First-principles data

formula, space group, case, method, remark, substitutional energy [eV]
Na2Ge3P3, P-1, "Ba substitutional on Na (Ba_Na) (12-fold site), site fraction 1/8", PBEsol, -, -0.59
PtSeTe, C2/m, "Ga substitutional on Pt (Ga_Pt) (next to 6 Se), site fraction 1/12", r2SCAN+D3(BJ)-ATM, doubtful: it includes the strain energy of another functional's geometry, -0.47